Calculated properties

r²SCAN+rVV10 gives Li incorporated on the Ti sublattice (Li$_\text{Ti}$) (12-fold site) in tetragonal Ti$_{5}$Se$_{4}$ (No. 87) (1 of 15 replaced) a density of states within about 0.4 eV of the Fermi level of 0.680 states/eV per atom.
r²SCAN+rVV10+SOC predicts that neutral H at an interstitial site (H$_\text{i}$) in rhombohedral La$_{2}$Rh$_{3}$Zn (No. 166) (24 atoms per supercell) has a density of states within about 0.4 eV of the Fermi level of 0.424 states/eV per atom.
optPBE-vdW gives the (010) surface of Ag2In5Sn (Cm) (4.8 Å film) a work function of 4.2 eV.
r2SCAN meta-GGA gives a neutral Mg interstitial (Mg$_\text{i}$) in tetragonal MgPd$_{5}$Bi (No. 123) (28-atom supercell, elemental reference states) a formation energy of -1.5 eV.
r²SCAN+D3(BJ) predicts that trigonal ordered Sn$_{0.5}$Ge$_{0.5}$S$_{0.75}$Se$_{1.25}$ (No. 156) has a lattice constant a of 3.650 Å and a lattice constant c of 24.23 Å.
PBE0 predicts that CaMgP2Te3Se3 (P1) has a theoretical band gap of 2.9 eV.
r²SCAN+rVV10 predicts that an orthorhombic RbBaBr$_{3}$(100) slab (No. 59) (4.9 Å thin film) has a surface energy of 0.3 J/m².
HSE06 hybrid DFT predicts that Mo incorporated on the vanadium sublattice (Mo$_\text{V}$) in orthorhombic Ca$_{2}$VN$_{3}$ (No. 36) (1 of 6 replaced) has a theoretical widest gap near the Fermi level of 1.766 eV, a theoretical gap between filled and empty levels of 1.277 eV, a net spin moment of the cell of 1 μB and a largest spin moment on one atom of 0.410 μB.